AgAu7Ga2Sn2 (I4/mmm)
functional: DFT (r2SCAN)
electrons per atom (filled shells, Ag 4d): 9.9
band centre from the Fermi level (filled shells, Ag 4d): -4.52 eV
electrons per atom (filled shells, Au 5d): 9.6
band centre from the Fermi level (filled shells, Au 5d): -4.82 eV
electrons per atom (filled shells, Ga 4s): 1.5
band centre from the Fermi level (filled shells, Ga 4s): -6.03 eV

Ir$_{6}$SrSiAs$_{3}$ (P$\bar{6}$m2)
functional: DFT (r2SCAN)
electrons per atom (filled shells, As 4p): 3.5
band centre from the Fermi level (filled shells, As 4p): -5.37 eV

InAuPtRh (Pmmm)
functional: DFT (r2SCAN)
electrons per atom (filled shells, Rh 4d): 8.4
band centre from the Fermi level (filled shells, Rh 4d): -1.81 eV
electrons per atom (filled shells, Pt 5d): 9.1
band centre from the Fermi level (filled shells, Pt 5d): -2.83 eV
electrons per atom (filled shells, Au 5d): 9.6
band centre from the Fermi level (filled shells, Au 5d): -4.57 eV

TaCrInO$_{6}$ (P4$_{2}$nm)
functional: r2SCAN+U
electrons per atom (filled shells, Ta 5d): 2.3
band centre from the valence band top (filled shells, Ta 5d): -4.28 eV
electrons per atom (filled shells, O 2p): 4.9
band centre from the valence band top (filled shells, O 2p): -2.99 eV